Q: What does HSE06 hybrid DFT give for a C dangling bond back-bonded to three Si atoms near the SiO₂/4H-SiC(11̄00) interface (Δz = 0.4 Å into 4H-SiC from interface 1) (remark: one site in one model)?
A: The total spin moment in charge state -1 is 0.00 μB, the distance from the C atom to its nearest bonded neighbor, Si, in the -1 charge state is 1.782 Å and the IAO charge of the C atom, charge state -1 is -1.21 e.

Q: What does HSE06 hybrid DFT give for interstitial S inside the layer in free-standing monolayer 2H-WS2 (remark: the same atoms are lower as another defect; such sites, shapes and spins missed their lab check)?
A: The spin magnetic moment per supercell, charge state +2 is 0.0 μB, the spin magnetic moment per supercell, charge state +1 is 1 μB, the spin magnetic moment per supercell, charge state 0 is 0.0 μB and the spin magnetic moment per supercell, charge state -2 is 2 μB.

Task: estimate the HSE06 hybrid DFT result for defect complex of Al_In and H near the interface of amorphous HfO₂ on amorphous In₂O₃ (within non-crystalline In₂O₃, 3.0 Å from interface no. 1) (remark: one site in one model).
Answer: total spin moment in charge state +2 1 μB and Hirshfeld spin on the main spin-bearing atom, O, q = +2 0.53 μB

Task: estimate the HSE06 hybrid DFT result for H_i in the interfacial region of SiO₂ on Si(111) (on the a-SiO₂ side, 0.1 Å from interface 2, bonds to Si: 2 at charge +1, 1 at charge -1) (remark: one site in one model).
Answer: total spin moment in charge state 0 1 μB, distance from the H atom to its nearest bonded neighbor, Si, in the 0 charge state 1.498 Å, IAO charge of the H atom, charge state 0 -0.12 e and Hirshfeld spin on the main spin-bearing atom, Si, q = 0 0.43 μB

Task: estimate the HSE06 hybrid DFT result for a Ga vacancy near the interface of Al2O3 on GaN(0001) (6.1 Å deep in GaN from interface 1, the Ga-polar (0001) face of GaN in contact with Al₂O₃, 4-fold N coordinated) (remark: one site in one model).
Answer: total spin moment in charge state -2 1 μB, closest N–N distance across the vacancy at charge -2 3.44 Å and Hirshfeld spin on the main spin-bearing atom, N, q = -2 0.75 μB

Task: estimate the HSE06 hybrid DFT result for oxygen-vacancy–nitrogen complex near the interface of an amorphous Al₂O₃ film on amorphous InGaZn₄O₇ (within non-crystalline InGaZn₄O₇, 1.0 Å from interface no. 1) (remark: one site in one model).
Answer: total spin moment in charge state +1 0.00 μB, distance from the N atom to its nearest bonded neighbor, O, in the +1 charge state 1.422 Å and IAO charge of the N atom, charge state +1 -0.65 e

Task: estimate the HSE06 hybrid DFT result for vanadium on Mo's site in free-standing monolayer 2H-MoS₂ (remark: such sites, shapes and spins missed their lab check).
Answer: spin magnetic moment per supercell, charge state -1 0.0 μB, shortest V–S bond length, charge state -1 2.33 Å and atomic charge of V by Bader partitioning, total charge -1 1.47 e

Task: estimate the HSE06 hybrid DFT result for oxygen interstitial near the heterointerface of an amorphous SiO₂ film on amorphous InGaZnO₄ (1.6 Å deep in the amorphous SiO₂ measured from interface #2, number of bonds: 2 to O for charge +2 e, 2 to Si for charge -2 e) (remark: one site in one model; the defect moves or rebonds away from this site).
Answer: total spin moment in charge state -1 1 μB, distance from the O atom to its nearest bonded neighbor, Si, in the -1 charge state 1.596 Å, IAO charge of the O atom, charge state -1 -0.91 e and Hirshfeld spin on the main spin-bearing atom, O, q = -1 0.54 μB